First-principles data

compound; system; functional; remark; result
InGaZnO4 (R3m) with Al on 4% of the Zn sites (4.9×10²⁰ cm⁻³); crystal with Ga and Zn in separate layers, periodic array of neutral dopants, at the undoped r2SCAN lattice, no spin-orbit coupling; LAK on r2SCAN geometries; not checked against measurements; number of delocalised electrons contributed per dopant 1
β-Ga2O3 (space group C2/m) doped with 1.6×10²¹ cm⁻³ Ge (4.17% substitution on the Ga sublattice); charge-neutral periodic doping, site bonded to 4 oxygen atoms, cell fixed to the undoped r2SCAN lattice, dopant site symmetry m, no spin-orbit interaction; TASK on r2SCAN geometries; "not checked against measurements; another form is close in energy, and other methods may prefer it"; number of delocalised electrons contributed per dopant 1
P-doped 3C-SiC (F-43m, 7.6×10²⁰ cm⁻³, 1.56% of Si sites substituted); without spin-orbit coupling, periodic arrangement of neutral dopant atoms, undoped bulk r2SCAN cell dimensions; HSE06 on r2SCAN geometries; not checked against measurements; "number of delocalised electrons contributed per dopant 1; computed host Eg without dopants 2.223 eV"
β-Ga2O3 (space group C2/m) doped with 3.2×10²¹ cm⁻³ Ce (8.33% substitution on the Ga sublattice); uncharged dopants in a regular array, each next to 6 oxygen atoms, r2SCAN lattice as before doping, SOC ignored; TASK on r2SCAN geometries; "not checked against measurements; one dopant per cell can't show mixed charge states; dopant states pin the Fermi level, so the carrier count is an estimate"; number of delocalised electrons contributed per dopant 0.08
arsenic-doped silicon (Fd-3m) with a substitutional dopant concentration of 9.2×10²⁰ cm⁻³ (1.85 at.%); without spin-orbit coupling, periodic arrangement of neutral dopant atoms, undoped bulk r2SCAN cell dimensions; r2SCAN; not checked against measurements; number of delocalised electrons contributed per dopant 1
hexagonal ZnO (P63mc) with Zr substituting for 6.25% of the Zn atoms (2.6×10²¹ cm⁻³); without spin-orbit coupling, periodic arrangement of neutral dopant atoms, undoped bulk r2SCAN cell dimensions; r2SCAN; not checked against measurements; number of delocalised electrons contributed per dopant 2
tin-doped R3m InGaZnO4 with a dopant concentration of 1.4×10²¹ cm⁻³ (11.1% of the indium sites); periodically doped crystal, Ga and Zn segregated by layer, neutral dopants, cell held at the pristine r2SCAN size and shape, no spin-orbit interaction; LAK on r2SCAN geometries; not checked against measurements; number of delocalised electrons contributed per dopant 1
SnO2:Br (P42/mnm, 3.12% of the O sublattice, [Br] = 1.7×10²¹ cm⁻³); periodic array of neutral dopants, at the undoped r2SCAN lattice, site symmetry m, no spin-orbit coupling; r2SCAN; "not checked against measurements; another form is close in energy, and other methods may prefer it"; number of delocalised electrons contributed per dopant 1
ZnO (P63mc) with In on 1.39% of the Zn sites (5.9×10²⁰ cm⁻³); periodic array of neutral dopants, at the undoped r2SCAN lattice, no spin-orbit coupling; TASK on r2SCAN geometries; not checked against measurements; number of delocalised electrons contributed per dopant 1
β-Ga2O3 (C2/m) with I on 2.78% of the O sites (1.6×10²¹ cm⁻³); periodic array of neutral dopants, site beside 3 Ga (1 of them tetrahedral), at the undoped r2SCAN lattice, no spin-orbit coupling; HSE06 on r2SCAN geometries; "not checked against measurements; forms that distort the whole host were lower"; number of delocalised electrons contributed per dopant 1
antimony-doped germanium (Fd-3m) with a substitutional dopant concentration of 3.4×10²⁰ cm⁻³ (0.781 at.%); neutral dopants in a periodic supercell, undoped r2SCAN lattice parameters, without SOC, CBM taken at L; r2SCAN; not checked against measurements; number of delocalised electrons contributed per dopant 1
As-doped 3C-SiC (F-43m, 7.6×10²⁰ cm⁻³, 1.56% of C sites substituted); without spin-orbit coupling, periodic arrangement of neutral dopant atoms, undoped bulk r2SCAN cell dimensions; TASK on r2SCAN geometries; not checked against measurements; number of delocalised electrons contributed per dopant 1
β-Ga2O3 (C2/m) with Nb on 8.33% of the Ga sites (3.2×10²¹ cm⁻³); periodic array of neutral dopants, site beside 6 O, at the undoped r2SCAN lattice, site symmetry m, no spin-orbit coupling; TASK on r2SCAN geometries; "not checked against measurements; one dopant per cell can't show mixed charge states; dopant states pin the Fermi level, so the carrier count is an estimate"; number of delocalised electrons contributed per dopant 0.03
Ta-substituted SnO2 (P42/mnm, 3.12% of the Sn sublattice, dopant concentration 8.6×10²⁰ cm⁻³); without spin-orbit coupling, periodic arrangement of neutral dopant atoms, undoped bulk r2SCAN cell dimensions; HSE06 on r2SCAN geometries; not checked against measurements; "number of delocalised electrons contributed per dopant 1; computed host Eg without dopants 2.827 eV"
hexagonal ZnO (P63mc) with La substituting for 2.78% of the Zn atoms (1.2×10²¹ cm⁻³); without spin-orbit coupling, periodic arrangement of neutral dopant atoms, undoped bulk r2SCAN cell dimensions; LAK on r2SCAN geometries; not checked against measurements; number of delocalised electrons contributed per dopant 1
β-Ga2O3 (space group C2/m) doped with 1.6×10²¹ cm⁻³ Si (4.17% substitution on the Ga sublattice); charge-neutral periodic doping, site bonded to 4 oxygen atoms, cell fixed to the undoped r2SCAN lattice, dopant site symmetry m, no spin-orbit interaction; TASK on r2SCAN geometries; not checked against measurements; number of delocalised electrons contributed per dopant 1
P-substituted Si3Ge (P-4m2 host, Ge-site dopant fraction 12.5%, N_P = 1.5×10²¹ cm⁻³); ordered-alloy model without spin-orbit coupling, periodic arrangement of neutral dopant atoms, undoped bulk r2SCAN cell dimensions; HSE06 on r2SCAN geometries; not checked against measurements; "number of delocalised electrons contributed per dopant 1; computed host Eg without dopants 0.905 eV"
yttrium-doped R3m InGaZnO4 with a dopant concentration of 3.1×10²¹ cm⁻³ (25% of the zinc sites); periodically doped crystal, Ga and Zn segregated by layer, neutral dopants, cell held at the pristine r2SCAN size and shape, no spin-orbit interaction; TASK on r2SCAN geometries; not checked against measurements; number of delocalised electrons contributed per dopant 1
β-Ga2O3 (space group C2/m) doped with 3.2×10²¹ cm⁻³ Hf (8.33% substitution on the Ga sublattice); uncharged dopants in a regular array, each next to 6 oxygen atoms, r2SCAN lattice as before doping, SOC ignored; HSE06 on r2SCAN geometries; not checked against measurements; "number of delocalised electrons contributed per dopant 1; computed host Eg without dopants 4.151 eV"
Si (Fd-3m) with Bi on 3.12% of the Si sites (1.5×10²¹ cm⁻³); periodic array of neutral dopants, at the undoped r2SCAN lattice, no spin-orbit coupling; TASK on r2SCAN geometries; not checked against measurements; number of delocalised electrons contributed per dopant 1
β-Ga2O3 (C2/m) with H on 2.78% of the O sites (1.6×10²¹ cm⁻³); periodic array of neutral dopants, site beside 3 Ga (1 of them tetrahedral), at the undoped r2SCAN lattice, site symmetry m, no spin-orbit coupling; r2SCAN; "not checked against measurements; another form is close in energy, and other methods may prefer it"; number of delocalised electrons contributed per dopant 1
tellurium-doped germanium (Fd-3m) with a substitutional dopant concentration of 6.8×10²⁰ cm⁻³ (1.56 at.%); neutral dopants in a periodic supercell, undoped r2SCAN lattice parameters, without SOC, CBM taken at L; r2SCAN; not checked against measurements; number of delocalised electrons contributed per dopant 2
β-Ga2O3 (space group C2/m) doped with 1.6×10²¹ cm⁻³ F (2.78% substitution on the O sublattice); ordered array of neutral impurities, 3 nearest-neighbor Ga of which 1 tetrahedral, pure host's r2SCAN lattice, local symmetry Cs, spin-orbit coupling neglected; HSE06 on r2SCAN geometries; "not checked against measurements; another form is close in energy, and other methods may prefer it"; number of delocalised electrons contributed per dopant 1
hexagonal ZnO (P63mc) with Br substituting for 2.78% of the O atoms (1.2×10²¹ cm⁻³); without spin-orbit coupling, periodic arrangement of neutral dopant atoms, undoped bulk r2SCAN cell dimensions; HSE06 on r2SCAN geometries; not checked against measurements; "number of delocalised electrons contributed per dopant 1; computed host Eg without dopants 2.514 eV"